Compound  Symmetry  Case  Theory  Remark  Result
Rh(acac)2* on Rh(111) with 23.5 B* per nm²  -  1.57 nm² cell, acac: acetylacetonate  rev-vdW-DF2  the surface itself rearranges; the layer rearranges into a higher form than its reference, and a lower one may exist; the layer has a lower arrangement that the search missed; the search may have missed a lower arrangement of the layer  largest C-O bond length inside the adsorbate 1.51 Å
Mo(NtBu)2(NMe2)2 adsorbed on dried amorphous SiO2, with strained, exposed Si and 1.4 free OH per nm²  -  molecular adsorption, coverage 0.34 nm⁻²  HSE06-D3//r2SCAN+rVV10  the same calculation in r2SCAN+rVV10 missed its lab check; one small patch, and a learned potential made the glass; the surface is metastable, as it has a lower form  E_slab+ads − E_slab − E_ads,free -3.32 eV
Ru(CH2C(CH)CH2)(CO)3 adsorbed on Ru(0001) precovered with 12.6 O per nm²  -  1.59 nm² surface supercell  rev-vdW-DF2  -  sum of net atomic Bader charges over the adsorbate 0.21 e; change in work function due to adsorption -0.86 eV; wavenumber of the stiffest harmonic adsorbate mode 3145 cm⁻¹
gas-phase reaction AlMe2(OSiH3) → AlMe2 + OSiH3  -  -  r2SCAN-D4//PBE0-D3(BJ)  not checked against measurements  bond dissociation enthalpy at 298 K 545.6 kJ mol⁻¹
polar Pca2₁ ZrO2 containing Zn on 3.12% of cation sites together with compensating O-site vacancies on 1.56% of O sites  -  cell and ions relaxed to zero stress, single Zr31ZnO63 SQS cell, single-domain state, 1 along the long axis, 3 along P measured from the fluorite phase  hybrid DFT (HSE06)  not checked against measurements  piezoelectric stress constant e33 -1.23 C/m2; piezoelectric stress constant e31 -1.91 C/m2; piezoelectric stress constant e32 -1.78 C/m2; piezoelectric stress constant e15 -0.28 C/m2; piezoelectric stress constant e24 0.61 C/m2
an isolated pair of neutral Se and La atoms  -  lowest electronic state found, relative to the separate atoms  scalar-relativistic MP2  not checked against measurements; less sure, as one determinant describes the pair poorly  interatomic potential at 0.7 Å 920.9 eV; interatomic potential at 1.5 Å 31.10 eV
non-crystalline In–Ga–Zn oxide with [In]:[Ga]:[Zn] = 1:2:1  -  O atom (bonded to 2 In and 1 Ga; 3.93 Å from the defect) at interstitial H (charge -1; as a hydroxyl; nearest metals Ga at 2.3 Å, In at 2.5 Å, Ga at 2.6 Å, In at 2.8 Å and Ga at 2.9 Å)  DFT (r2SCAN)  not checked against measurements; a learned potential made the glass; it may ionize in a larger cell; metals trap two of the electrons, and in HSE06 such forms are almost never as stable as charge +1; includes a lasting rearrangement of the glass; without the cell's charged background, about 0.2 eV higher per unit of positive charge; with the core hole its sign may differ  ΔEB(O 1s, initial state) with respect to the pristine-film O average -0.39 eV; initial-state chemical shift of the O 1s XPS binding energy from the same atom's defect-free value -0.09 eV
an O vacancy near the interface of SiO2 on Si(110)  -  4.7 Å into the amorphous SiO2 from interface 2, at a site bonded to 2 Si  DFT (r2SCAN)  one site in one model; one charge is only metastable; the same calculation in HSE06 missed its lab check  defect level (+2/0) above EV of silicon -1.21 eV; defect level (+1/0) above EV of silicon -2.63 eV
180° ferroelectric domain wall parallel to (010) in the polar orthorhombic (Pca2_1) phase of ZrO2  -  model with retained tetragonal pattern and half-cell polar-layer offset, -3% biaxial strain perpendicular to the polarization axis  HSE06 on r2SCAN+rVV10 geometries  not checked against measurements  domain wall energy per unit area 296 mJ/m²; areal energy barrier for the whole domain wall to move by one step, oxygen not leaving its cation tetrahedron 18.4 mJ/m²
InGaZnO4  #10  lithium–fluorine complex (Li_Zn–F_O), Ga and Zn ordered in rows, charge +2, spin 1, on the O site with 3 In and 1 Zn at a mean 2.12 Å, about C1 symmetry, nucleus: Ga with 5 O at 1.87 to 2.11 Å, 1.91 Å from the atom with the most spin  PBEsol on HSE06 geometries  the isotropic part lacks core polarization  Fermi contact term for ⁶⁹Ga -35.6 MHz; axial hyperfine coupling constant b of ⁶⁹Ga (with A∥ = a + 2b) 0.18 MHz
monoclinic ZrO2, space group P21/c, with Lu on 6.25% and Nb on 6.25% of cation sites  -  zero pressure, one Zr28Lu2Nb2O64 SQS  r2SCAN+rVV10  not checked against measurements  shortest cell edge in the pseudocubic setting 5.124 Å; intermediate pseudocubic lattice parameter 5.232 Å; longest edge of the pseudocubic cell 5.285 Å
the aqueous half-reaction [Cu(OH)2(H2O)3] + e⁻ ⇌ [Cu(OH)2]⁻ + 3 H2O  -  -  r2SCAN-D4/SMD//B3LYP-D4 with 12 explicit outer waters  the method's mean absolute error on like measurements is 0.30 V  E° vs SHE -0.20 V
diamond cubic Si  -  niobium interstitial defect, charge +1, spin 1, about C3v symmetry, nucleus: Nb with 10 Si at 2.44 to 2.81 Å, part of the defect and with the most spin  hybrid DFT (HSE06)  transition-metal guests' couplings missed their lab check; sensitive to the k-mesh; much of the isotropic part may be the PAW potential's error; the PAW potential put a test molecule's isotropic part far off; the orbital term is left out, and may be large  ⁹³Nb Fermi contact hyperfine coupling a_iso -72.1 MHz
clean TiN(100) surface  -  reaction Ru(dmbd)(CO)3 → Ru(dmbd)(CO)2* + CO* (Ru(dmbd)(CO)3 = tricarbonyl(2,3-dimethylbutadiene)ruthenium) at a full inhibitor layer of acetylacetone (enol) (bound by Hacac → C5H7O2* + ½ H2; 3.4 per nm²), less one molecule per cell,, surface cell area 1.78 nm², p = 10 Pa  transition-state theory on optB88-vdW//r2SCAN+rVV10  not checked against measurements; its electronic state is in doubt; the product can fall back, so it assumes a further step that takes 1 s; with estimated vibrations  log10 of the site-normalized net reaction rate in s⁻¹ at 150 °C, with competing channels neglected -11.9; log10 of the site-normalized net reaction rate in s⁻¹ at 250 °C, with competing channels neglected -12.7; log10 of the site-normalized net reaction rate in s⁻¹ at 350 °C, with competing channels neglected -13.3
gas-phase dissociation ZrMe2 → ZrMe + CH3  -  -  B2GP-PLYP-D3(BJ)//ωB97X-D3(BJ)  not checked against measurements; a ground state's spin is unsure; spin-contaminated  D_0 2.97 eV
bare C54-TiSi2(001) slab  -  reaction Mo(C6H6)2 → C12H11Mo* + H* (by C-H scission), surface cell area 1.57 nm², p = 10 Pa  transition-state theory on r2SCAN+rVV10  this method missed its lab check on sticking probabilities; a lower, reacted state exists; the saddle may be that of another motion; the slab has a lower form  Arrhenius parameter Ea for the rate constant from the adsorbed state at 250 °C 1.52 eV; lg(A/s⁻¹) for the forward reaction of the adsorbed reactant, T = 250 °C 12.9; log k (base 10, k in s⁻¹) for the surface reaction from the adsorbed state at 250 °C -1.8; log10(k_rev/s⁻¹) at 250 °C -19.8
α-Al2O3  #167  vacancy–nitrogen complex (Va_O–N_O), charge +2, spin 1/2, about C1 symmetry, nucleus: O with 4 Al at 1.87 to 1.96 Å, 2.57 Å from the atom with the most spin  PBEsol on HSE06 geometries  -  ¹⁷O A_iso -6.49 MHz; A_dip(¹⁷O) (A∥ = A_iso + 2A_dip) -7.12 MHz; ¹⁷O quadrupole coupling constant 2.19 MHz; spin density integrated over the atom's Voronoi cell 0.041 electrons
wz-AlN with a cation-site Sc concentration of 33.3%  -  stress-free, Al32Sc16N48 SQS supercell, one configuration, monodomain  DFT (r2SCAN)  -  piezoelectric coefficient d33 20.5 pm/V; piezoelectric coefficient d31 -7.4 pm/V; piezoelectric coefficient d15 -2.2 pm/V; effective piezoelectric coefficient d33,f of a clamped film along c 11.32 pm/V
reaction of the F⁻ anion with SiH2(OH)–Ge(SiH3)3 (model compound for SiGe) that cleaves the Si–Ge linkage in water  -  associative attack at 1 molar etchant, with 3 more water molecules included explicitly  PBE0-D3(BJ)/SMD//B3LYP-D4  this method missed its lab check; the change with temperature is unreliable; ωB97M-V's barriers for Ge and SiGe are far above those from measured etch rates  log10 of the Eyring rate constant per bond (s⁻¹) at 80 °C and 1 M etchant 4.1
a-Ga2O3  -  Ga atom (neighbours O at 1.86, 1.88 and 1.89 Å; nearest metal Ga at 2.92 Å; 1.85 Å from the defect) with the most spin in its sphere at an O vacancy (charge +1; the missing O was bonded to 3 Ga; nearest metals Ga at 1.8 Å, Ga at 1.8 Å, Ga at 1.9 Å, Ga at 3.4 Å and Ga at 3.5 Å)  LAK on r2SCAN geometries  a learned potential made the glass; this form is never the stable one in HSE06  site-projected s spin magnetisation (PAW sphere) 0.132 electrons; atomic p spin population (PAW sphere) 0.118 electrons; d-orbital spin population in the atom's PAW sphere 0.005 electrons
periclase (MgO)  -  vacant magnesium site, net charge -2 e  DFT (r2SCAN)  -  average net Bader charge of 6 oxygen atoms at a distance of 2.2 Å from the defect centre -1.64 e; average net Bader charge of 10 magnesium atoms at a distance of 2.9 Å from the defect centre 1.67 e; average net Bader charge of 2 magnesium atoms at a distance of 4.2 Å from the defect centre 1.66 e
single tin adatom on suspended monolayer PtS2 (1T polytype) without defects  -  -  r2SCAN+rVV10  not checked against measurements  permeation barrier across the sheet, referenced to the lowest-energy site 3.15 eV
adsorbed aluminum cluster of 3 atoms on the clean Ta-terminated θ-TaN(0001) surface  -  most stable isomer lying flat on the surface  DFT-PBEsol  -  minimum Al–Al distance within the cluster 2.68 Å; shortest interatomic distance to Ta in the surface 2.73 Å; Bader charge transfer from the cluster to the support (positive when the cluster loses electrons) 0.12 e; Σm_Hirshfeld over the cluster atoms (spin only) 0.0 Bohr magnetons; E_adh (vs. isolated cluster at its as-adsorbed geometry, positive if bound) 9.14 eV
gas-phase dissociative ionization e⁻ + MoOCl(OEt) → MoCl(OEt)⁺ + O + 2 e⁻  -  -  CCSD(T)//ωB97X-D3(BJ)  not checked against measurements; some of this molecule's thresholds have a large triples correction  thermochemical threshold Eth(0 K) 14.10 eV
a 5-atom Mo cluster on monolayer h-BN  -  unreacted with the surface  rev-vdW-DF2  the same calculation in r2SCAN+rVV10 missed its lab check  energy of the heaped or upright form less the flat-lying form -1.41 eV
gaseous BMe2(NCO)  -  name: (isocyanato)dimethylborane  ωB97M-V//ωB97X-D3(BJ)  not checked against measurements  first vertical ionization energy 10.40 eV; IE_ad 9.91 eV
8-formula-unit perovskite BaTiO3 cell containing 1 Al and 1 Ta in place of Ti atoms  -  lowest-energy configuration found, relaxed to zero stress, space group Cm  DD-PBE0 on r2SCAN+rVV10 geometries  not checked against measurements  theoretical band gap 3.5 eV
gas-phase reaction AsEt3 + HF → AsEt2F + C2H6  -  -  transition-state theory on ωB97M-V//PBE0-D3(BJ)  not checked against measurements; the barrier from the reactants' complex may be much higher  log10 of the pseudo-first-order rate coefficient (s⁻¹) at 200 °C under 100 Pa of the co-reactant -18.7; log10 of the pseudo-first-order rate coefficient (s⁻¹) at 300 °C under 100 Pa of the co-reactant -14.9; log10 of the pseudo-first-order rate coefficient (s⁻¹) at 400 °C under 100 Pa of the co-reactant -12.2
gamma-TiAl  P4/mmm  -  RPBE + Boltzmann transport with electron-phonon scattering  the same calculation in r2SCAN missed its lab check on Hall coefficients for a constant mean free path  ordinary Hall coefficient R0 at 295 K in a weak field parallel to a (negative for electron-like carriers) -1.31 ×10⁻¹⁰ m³/C; low-field ordinary Hall coefficient RH at 295 K for B ∥ c -0.250 ×10⁻¹⁰ m³/C; directional mean of the ordinary Hall coefficient for ωcτ ≪ 1 at 295 K (RH < 0 for electrons) -0.954 ×10⁻¹⁰ m³/C; lattice-scattering-limited Hall mobility at 295 K based on averages over directions 4.9 cm2/V·s
O vacancy near the interface of the (001) face of monoclinic HfO2 on amorphous SiO2  -  site bonded to 3 Hf atoms, 3.5 Å on the monoclinic HfO2 side of interface 2  hybrid DFT (HSE06)  one site in one model; the defect moves or rebonds away from this site; a nearby site is lower; a lower state of another sort isn't counted; this method missed its lab check; includes rebonding  optical charge-transition level (+2 → +1) above EV of m-HfO2 4.88 eV; optical charge-transition level (+1 → +2) above EV of m-HfO2 2.16 eV; total mass-weighted displacement, +2/+1 11.8 amu^½ Å
CH3CH2CH3 adsorbed on Ir(111)  -  -  optB88-vdW//rev-vdW-DF2  the same calculation in rev-vdW-DF2 missed its lab check on binding energies  Gibbs adsorption energy within the harmonic approximation at 200 °C and 10 Pa 0.59 eV; Gibbs adsorption energy within the harmonic approximation at 300 °C and 10 Pa 0.81 eV; Gibbs adsorption energy within the harmonic approximation at 400 °C and 10 Pa 1.03 eV
non-crystalline In–Ga–Zn oxide with [In]:[Ga]:[Zn] = 4:1:1  -  In atom (bonded to 6 O; 3.34 Å from the defect) at interstitial H (charge -1; as H on metal; nearest metals In at 1.8 Å, In at 1.9 Å, Zn at 3.1 Å, In at 3.3 Å and Ga at 3.3 Å)  DFT (r2SCAN)  not checked against measurements; a learned potential made the glass; usually not the lowest form at this charge; without the cell's charged background, about 0.2 eV higher per unit of positive charge; with the core hole its sign may differ  ΔEB(In 1s, initial state) with respect to the pristine-film In average -0.13 eV; initial-state chemical shift of the In 1s XPS binding energy from the same atom's defect-free value 0.01 eV